Simulation summary

Calculations on Mo6SnS8 in R-3 (geometry optimized at the r²SCAN level) with LAK yield an average Fermi velocity of 1.71 ×10⁵ m/s. Calculations on CuZr5Sb3 in P63/mcm (geometry optimized at the r²SCAN level) with GGA-PBEsol yield an average Fermi velocity of 3.75 ×10⁵ m/s.